Calculated properties

crystal	space group	case	method	result
MoReS$_3$Te	P3m1, #156	-	PBE	total magnetic moment per atom 0.00 μB per atom
B$_5$P$_3$As$_2$	R3m, #160	-3% axial strain in the [0001] direction	PBEsol	minimum optical phonon frequency ω$_{min}$ at the Γ point (imaginary modes negative) 106.2 cm^-1; mean clamped-ion dielectric constant 9.570; n$_∞$ (orientational average) 3.094; Δn (n$_e$ − n$_o$) -0.048